Simulation summary

At the HSE06 on r²SCAN+rVV10 geometries level, a substrate-free HfO2 film with a thickness of 6 cation layers, cut parallel to the (001) plane of the polar Pca21 crystal ([001] polar axis, two-sided HCl adsorption, 2 per side per 26 Å² cell, sides defined by the as-cut polarization) (remark: not checked against measurements; the film left that phase as it relaxed, and what it became depends on the search) shows a slab energy in excess of the bulk crystal and free HCl at 0 K, divided by the total area of both surfaces of -0.050 J/m² and a relative energy ΔE taking the bulk m-phase (P21/c) and isolated HCl at 0 K as zero of 58.7 meV per cation.
At the PBEsol on r²SCAN+rVV10 geometries level, a substrate-free Hf0.5Zr0.5O2 film with a thickness of 5 cation layers, cut parallel to the (111) plane of the polar Pca21 crystal (polar axis c, Hf and Zr in alternate planes, at +3% biaxial strain, with 1 × (OH⁻ added on the positive face and H⁺ added on the negative face) per 48 Å² cell) (remark: not checked against measurements; includes the effect of the field from its faces' net charge) shows an excess energy per surface area (mean of both faces, relative to the equally strained crystal and free H2O at 0 K) of 1.099 J/m², an energy relative to the bulk monoclinic (P21/c) phase without strain and free H2O at 0 K of 448.4 meV per cation and a reaction energy ΔE per +/− charge pair deposited on the surfaces of the adsorbate-free slab, with H2O as reactant (negative if downhill) of -1.530 eV.